Rh(CH2CHCH2)3* dissociation to Rh(CH2CHCH2)2(CH2CHCH)* + H* on NH/Rh(211) with 7.9 NH species/nm², supercell area of 1.78 nm² | rev-vdW-DF2 (remark: this method missed its lab check on clean surfaces' barriers; the layer rearranges into a higher form than its reference, and a lower one may exist; the barrier may be too low, as DFT didn't follow the whole path; it binds differently on the clean surface) | TS energy shift, covered minus clean surface, gas-referenced: 3.23 eV
reaction Ru(CH3)Cp(CO)2* → Ru(CH3)(CO)2* + (Cp)* on Ru(0001) precovered with 1.9 (Cp) per nm², supercell area of 1.59 nm² | rev-vdW-DF2 (remark: this method missed its lab check on clean surfaces' barriers; only an estimate, as no saddle converged; the clean surface's value is doubtful; it binds differently on the clean surface) | TS energy shift, covered minus clean surface, gas-referenced: -0.19 eV
HCOOH* → CHOH* + O* on Cp-precovered Ir(211) (1.6 Cp/nm²), supercell area of 1.82 nm² | optB88-vdW//rev-vdW-DF2 (remark: the same calculation in rev-vdW-DF2 missed its lab check on clean surfaces' barriers; the clean surface's cell may differ in width) | TS energy shift, covered minus clean surface, gas-referenced: -0.02 eV